DFT results

CuNa2F4 (space group P21/c, #14), +2.4% (010) biaxial strain, out-of-plane dimension fixed by vdW-DF -> magnetic moment per atom 0.1 μB/atom